DFT results

Task: estimate the r²SCAN on r²SCAN+rVV10 geometries result for a Cl atom (bonded to Mo; 4.0 Å above the adsorbate-free surface's top heavy atom) of intact adsorbed MoOCl4 on clean (-111)-oriented monoclinic HfO2 surface (adsorbed at a surface density of 0.76 × 10¹⁴ per cm²).
Answer: ground-state Bader charge of Cl -0.43 e

Task: estimate the r²SCAN on r²SCAN+rVV10 geometries result for a Cl atom (in AlClHO; bonded to Al; accepting an H bond from O) of the adsorbed product of the step O-AlCl2* + H2O → O-AlCl(OH)* + HCl (earlier: AlCl3 monomer binds at O-H and loses Cl as HCl) on hydroxylated hexagonal La2O3(0001), with 10.0 OH per nm² (coverage 0.83 per nm²) (remark: one of several forms of this termination; the surface is metastable, as it has a lower form; the product may have lower forms).
Answer: ground-state Bader charge of Cl -0.85 e